Calculated properties

Task: estimate the r2SCAN meta-GGA result for an O atom (bonded to 1 In and 2 Ga; 3.26 Å from the defect) at interstitial H (charge +1; as a hydroxyl; nearest metals In at 2.6 Å, Ga at 2.7 Å, Zn at 2.7 Å, Zn at 2.8 Å and Ga at 3.0 Å) in a-InGaZnO4 (remark: not checked against measurements; a learned potential made the glass; without the cell's charged background, about 0.2 eV higher per unit of positive charge; with the core hole its sign may differ).
Answer: initial-state O 1s core-level binding energy shift relative to the O average in the defect-free film 0.59 eV and initial-state O 1s core-level binding energy shift relative to the same atom in the defect-free structure 0.16 eV

Q: What does r2SCAN on HSE06 geometries give for the N_O–B_Si complex in α-quartz SiO2 (charge 0, spin 1, about C1 symmetry, nucleus: B with 3 O at 1.42 to 1.43 Å and 1 N at 1.63 Å, part of the defect, 1.63 Å from the atom with the most spin) (remark: the ground state is unsure; HSE06, which gave the structure, may spread the hole too far; in a test radical the isotropic part was over 25% off the all-electron value)?
A: The a_iso(¹¹B) is -14.6 MHz and the b(¹¹B) (A∥ = a + 2b) is 2.26 MHz.